{"formula": "ordered Mg0.25Zn0.25Cd0.5O", "sg": "Amm2, #38", "xc": "PBEsol", "theoretical energy gap [eV]": 0.51}
{"formula": "Ag3Sn", "sg": "Pmmn", "case": "(100) surface, 9.6 Å film", "xc": "PBEsol", "nearest-neighbor distance averaged over all atoms [Å]": 2.902, "slab thickness between the outermost nuclei [Å]": 7.296, "shortest interatomic contact [Å]": 2.884}
{"formula": "HfGeSi2O8", "sg": "I-4m2, #119", "xc": "PBEsol", "lattice parameter a [Å]": 6.393, "c [Å]": 5.996, "density [g/cm³]": 5.898, "nearest-neighbor distance averaged over all atoms [Å]": 1.707, "mean Si–neighbor distance (4 nearest neighbors) [Å]": 1.643}
{"formula": "RuWN", "sg": "P4/nmm, #129", "xc": "r2SCAN+rVV10", "formation energy from the elements [eV/atom]": -0.12}